Calculated properties

## formation of the GaH₂⁺/NH₂⁻ ion pair in electron collisions with free GaH₂(NH₂) molecules
CCSD(T)//ωB97X-D3(BJ) results
remark: not checked against measurements
thermochemical threshold Eth(0 K): 10.32 eV